{"compound": "Ga3Zn5La2", "space_group": "Ibam", "method": "r²SCAN", "formation energy per atom [eV atom⁻¹]": -0.54}
{"compound": "Sn2Cu", "space_group": "Fm-3m", "method": "r²SCAN", "formation energy per atom [eV atom⁻¹]": 0.09}
{"compound": "YRhGa3Ge", "space_group": "Cmcm", "method": "r²SCAN", "formation energy per atom [eV atom⁻¹]": -0.64}
{"compound": "AgSbS", "space_group": "Pnma", "method": "HSEsol", "formation energy per atom [eV atom⁻¹]": -0.13}
{"compound": "Ta3Ca2Li2O10", "space_group": "I4/mmm", "method": "r²SCAN", "formation energy per atom [eV atom⁻¹]": -3.04}
{"compound": "La4N3F", "space_group": "Cmmm", "method": "r²SCAN", "formation energy per atom [eV atom⁻¹]": -1.94}
{"compound": "perovskite ScLaO3", "method": "r²SCAN+rVV10", "formation energy per atom [eV atom⁻¹]": -3.91}
{"compound": "olivine-type Cd2GeO4", "method": "r²SCAN+rVV10", "formation energy per atom [eV atom⁻¹]": -1.61}
{"compound": "Bi3PS2", "space_group": "C2/c", "method": "r²SCAN+rVV10", "formation energy per atom [eV atom⁻¹]": -0.09}
{"compound": "InAu", "space_group": "P63/mmc", "method": "r²SCAN", "formation energy per atom [eV atom⁻¹]": -0.28, "observed": "InAu (phase not stated): formation enthalpy = -10.8 kcal/mol (298.15 K)"}
{"compound": "ordered Hf0.5Ti0.5Ir3", "space_group": "P4/mmm", "method": "r²SCAN", "formation energy per atom [eV atom⁻¹]": -0.82}
{"compound": "Cu2Sr5O8", "space_group": "I4/mmm", "method": "r²SCAN+U", "formation energy per atom [eV atom⁻¹]": -2.30}